Simulation summary

r²SCAN+rVV10 shifted to the HSE06 gap gives KZnNpSe$_{3}$ in Cmcm a theoretical offset of the absorption onset above the band gap of 0.16 eV, a photon energy hν at the 10 per micron onset of direct absorption of 2.26 eV and an ideal solar cell efficiency η (thickness L = 0.5 μm, direct absorption) of 24.4 %.
r²SCAN+U shifted to the HSE06 gap predicts that AlVO$_{3}$ in P1 has a theoretical offset of the absorption onset above the band gap of 0.65 eV, a photon energy hν at the 10 per micron onset of direct absorption of 3.07 eV, an α$_{dir}$(589 nm) of 0.00 per μm and an ideal solar cell efficiency η (thickness L = 0.5 μm, direct absorption) of 6.4 %.
r²SCAN+U+rVV10 shifted to the HSE06 gap gives RbCaFe$_{2}$Br$_{8}$ in P$\bar{1}$ a theoretical offset of the absorption onset above the band gap of 0.85 eV, a photon energy hν at the 10 per micron onset of direct absorption of 3.13 eV, an α$_{dir}$(589 nm) of 0.00 per μm and an ideal solar cell efficiency η (thickness L = 0.5 μm, direct absorption) of 12.3 %.
r²SCAN+rVV10 shifted to the HSE06 gap predicts that Sb$_{3}$AsSe$_{6}$ in P2$_{1}$/m has a theoretical offset of the absorption onset above the band gap of 0.19 eV, a photon energy hν at the 10 per micron onset of direct absorption of 1.37 eV, an α$_{dir}$(589 nm) of 31 per μm and an ideal solar cell efficiency η (thickness L = 0.5 μm, direct absorption) of 8.6 %.
r²SCAN shifted to the HSE06 gap gives Li2NbCl6 in Pnnm a theoretical offset of the absorption onset above the band gap of 0.06 eV, a photon energy hν at the 10 per micron onset of direct absorption of 4.29 eV, an α$_{dir}$(589 nm) of 0.00 per μm and an ideal solar cell efficiency η (thickness L = 0.5 μm, direct absorption) of 12.0 %.
r²SCAN+rVV10 shifted to the HSE06 gap gives Sr2UP3 in C2/m a theoretical offset of the absorption onset above the band gap of 0.09 eV, a photon energy hν at the 10 per micron onset of direct absorption of 1.84 eV, an α$_{dir}$(589 nm) of 33 per μm and an ideal solar cell efficiency η (thickness L = 0.5 μm, direct absorption) of 28.4 %.
r²SCAN+rVV10 shifted to the HSE06 gap predicts that C16H18N4O4 in P-1 has a theoretical offset of the absorption onset above the band gap of 0.35 eV, a photon energy hν at the 10 per micron onset of direct absorption of 3.69 eV, an α$_{dir}$(589 nm) of 0.00 per μm and an ideal solar cell efficiency η (thickness L = 0.5 μm, direct absorption) of 1.5 %.
r²SCAN+U shifted to the HSE06 gap gives Li$_{8}$FeO$_{6}$ in P$\bar{1}$ a theoretical offset of the absorption onset above the band gap of 0.43 eV, a photon energy hν at the 10 per micron onset of direct absorption of 2.61 eV, an α$_{dir}$(589 nm) of 0.00 per μm and an ideal solar cell efficiency η (thickness L = 0.5 μm, direct absorption) of 11.1 %.